compound, system, theory, remark, O 1s binding energy minus its mean inside the amorphous SiO₂ on the top side of the channel [eV]
Al2O3/SiO2 on Si(001), O atom (bonded to 3 Al at 1.76 to 1.98 Å; 4.8 Å into the amorphous Al2O3 from the SiO2/Al2O3 interface nearest the channel's lower face) in a stack, HSE06 ΔSCF, atoms' shifts narrowly missed their lab check; one small model of the interface; includes this model's interface dipole, -0.08